| Crystal | Space group | Case | Functional | Remark | Result | experiment |
|---|---|---|---|---|---|---|
| α-ThSi2-type LaSi2 | - | - | r2SCAN | - | density of states within about 0.2 eV of the Fermi energy 0.430 states/eV per atom; isotropically averaged Drude plasma energy 4.969 eV; free-carrier plasma energy in the ab plane 5.037 eV; intraband plasma energy for polarisation parallel to the c axis 4.830 eV; mean ρ0 × λ over crystal directions 14.31 10⁻¹⁶ Ω m²; ab-plane ρ × λ 14.14 10⁻¹⁶ Ω m² | - |
| rock-salt SrSe | - | [001], [110] shear strain component = +2.25% | PET-OMAD-S (machine-learned potential) | - | strain-induced change in total energy 0.912 meV atom⁻¹; shear stress 0.431 GPa | - |
| BeZn2S2Se | #156 | +3% (0001) biaxial strain | rSCAN | - | theoretical lowest direct bandgap 2.552 eV | - |
| body-centered cubic Nb | - | - | PBEsol | - | density of states within about 0.4 eV of the Fermi energy 1.334 states/eV per atom | - |
| vanadium molybdenum nitride (VMoN) | #109 | - | PBEsol | - | V/N 10.9 Å3/atom | - |
| Ti2RuAl intermetallic | #123 | - | PBEsol | - | bulk resistivity at room temperature 63.0 μΩ cm | - |
| Cs2SnBr4Cl2 | I4/mmm | - | r2SCAN | - | average electron effective mass 0.47 m_e | - |
| magnesium zinc selenide (MgZn3Se4) | #121 | - | PBE | - | V/N 24.7 Å3/atom | - |
| wurtzite AlN | #186 | under 1.5 GPa pressure | PBEsol | - | Debye temperature (elastic) 915.8 K | AlN (hexagonal, P63mc) at ambient pressure: Debye temperature = 950 K (from elastic constants, from polycrystalline elastic constants) |
| orthorhombic Ca2Si | - | - | PET-OMAD-S (machine-learned potential) | without LO-TO splitting | maximum zone-center phonon frequency (no LO-TO splitting) 263 cm⁻¹ | - |
| indium scandium nitride (InScN2) | #115 | - | PBEsol | - | V/N 14.8 Å3/atom | - |
| TiNiGe | F-43m | on the lattice of TiPtGe | LDA | - | theoretical bandgap energy 0.56 eV | - |
| 2H-SiC | #186 | +1% biaxial (10-10) strain at constant perpendicular cell length | Tersoff (force field) | - | strain-induced change in total energy 3.678 meV atom⁻¹; direction-averaged in-plane stress σip (positive for tension) 5.721 GPa | - |
| Rb2PtC2 | P-3m1 | -1.5% biaxial strain in the (0001) plane | PBEsol | - | average electron effective mass 0.28 m_e | - |
| cadmium zinc selenide (CdZnSe2) | #115 | [001] axis strained uniaxially by -2% | PBE+D3(BJ) | - | strain-induced change in total energy 1.071 meV atom⁻¹; σ_uniaxial (tensile > 0) -0.635 GPa | - |
| HfSiC2 | #156 | under 6 GPa pressure | AM05 | - | theoretical bandgap energy 1.17 eV | - |